First-principles data

Within SevenNet-0 (machine-learned potential), O substituting for S in Cu2CdGeS2Te2 in Fmm2 (1 in 8) is found to have an energy of substitution of -0.85 eV. Within r2SCAN+D4, a Br dopant on a Se site (Br_Se) (site 2 of 2) in ordered ZnS0.25Se0.75 in #121 (1 out of 12) (remark: doubtful: it includes the strain energy of another functional's geometry) is found to have an energy of substitution of 1.77 eV.